Computed values

| compound | space group | functional | result |
|---|---|---|---|
| TiMo5Si2 | P-4m2 | DFT-r2SCAN | absorption of a small sphere in water (400 to 700 nm) 8.4 μm²/μm³; absorption of a small sphere in water (700 to 1350 nm) 3.3 μm²/μm³ |
| Ag5BF8 | I-4, No. 82 | DFT-r2SCAN | mean Bader charge (Ag) 0.76 e; mean Bader charge (B) 2.52 e; mean Bader charge (F) -0.79 e |
| Na5V3F14 | Cccm | r2SCAN+U | mean Bader charge (Na) 0.92 e; mean Bader charge (V) 2.11 e; mean Bader charge (F) -0.78 e |
| UAcSr2O6 | P21/c, No. 14 | r2SCAN+U shifted to the HSE06 gap | onset of direct absorption at 1 per μm 5.56 eV; calculated onset above band gap 1.60 eV; onset of direct absorption at 10 per μm 5.74 eV; direct absorption at 589 nm 0.00 per μm; efficiency of an ideal solar cell 0.5 μm thick by direct absorption 0.0 % |
| In2Ba2Sb2P | P-1, No. 2 | r2SCAN+rVV10 | absorption of a small sphere in water (400 to 700 nm) 17 μm²/μm³; absorption of a small sphere in water (700 to 1350 nm) 6.0 μm²/μm³ |
| Ca3P14 | P21/c, No. 14 | r2SCAN+SOC | valence spin splitting 0.00 meV; valence spin splitting coefficient α 0.00 eV Å; conduction spin splitting 0.00 meV; conduction spin splitting coefficient α 0.00 eV Å |
| SrPdP | P-6m2 | DFT-r2SCAN | colour CIELAB (L*) 73; colour CIELAB (a*) 0.00; colour CIELAB (b*) 1; colour CIELAB (C*) 1 |
| RbK3(O2)4 | I4/mmm | r2SCAN shifted to the HSE06 gap | calculated onset above band gap 0.33 eV; onset of direct absorption at 10 per μm 2.68 eV; direct absorption at 589 nm 0.00 per μm; efficiency of an ideal solar cell 0.5 μm thick by direct absorption 10.3 % |